Calculated properties

InGaZnO₄:Pb (R3m, 25% substitution on the Zn site, [Pb] = 3.1×10²¹ cm⁻³) (host crystal with unmixed Ga and Zn layers at its undoped r2SCAN lattice constants, regularly spaced neutral dopants on sites with mirror symmetry only, without spin-orbit effects) was studied in HSE06 on r²SCAN geometries (remark: not checked against measurements; the host is distorted throughout the cell), where its calculated VBM-referenced mean energy of the in-gap impurity band (IB) equals 2.04 eV, its calculated minimum energy E_min of the impurity-derived gap states (vs. VBM) equals 1.27 eV, its calculated upper edge of the in-gap impurity band relative to the VBM equals 2.27 eV, its fractional occupancy f of the in-gap impurity band equals 100 %, its proportion of the impurity-induced gap states residing on lead equals 33 % and its combined contribution of the sites adjacent to the Pb dopant to the in-gap defect band equals 53 %.
Within LAK on r²SCAN geometries, c-Ge (Fd-3m) containing 1.4×10²¹ Ti atoms per cm³ on lattice sites (3.12 at.%) (periodic dopants in charge state q = 0, undoped lattice parameters from r2SCAN, w/o SOC, CB edge taken as E_c(L)) (remark: not checked against measurements) is found to have a calculated VBM-referenced mean energy of the in-gap impurity band (IB) of 1.00 eV, a calculated minimum energy E_min of the impurity-derived gap states (vs. VBM) of 0.77 eV, a calculated upper edge of the in-gap impurity band relative to the VBM of 1.14 eV, a fractional occupancy f of the in-gap impurity band of 0.0 %, a proportion of the impurity-induced gap states residing on titanium of 75 % and a combined contribution of the sites adjacent to the Ti dopant to the in-gap defect band of 4 %.
P42/mnm SnO₂ with [Se_Sn] = 1.1×10²¹ cm⁻³ (4.17% of Sn sites) (periodically repeated neutral dopants, lattice constants fixed at the undoped r2SCAN values, no SOC) was studied in LAK on r²SCAN geometries (remark: not checked against measurements), where its calculated VBM-referenced mean energy of the in-gap impurity band (IB) equals 0.66 eV, its calculated minimum energy E_min of the impurity-derived gap states (vs. VBM) equals 0.43 eV, its calculated upper edge of the in-gap impurity band relative to the VBM equals 0.72 eV, its fractional occupancy f of the in-gap impurity band equals 100 %, its proportion of the impurity-induced gap states residing on selenium equals 19 % and its combined contribution of the sites adjacent to the Se dopant to the in-gap defect band equals 58 %.